First-principles data

HfW2Fe9 (R-3m) was studied in r²SCAN, where its a-axis lattice constant equals 4.811 angstrom and its c-axis lattice parameter equals 23.56 angstrom.
HfMoGa6 (P4/mmm) was studied in r²SCAN, where its a-axis lattice constant equals 3.801 angstrom and its c-axis lattice parameter equals 8.737 angstrom.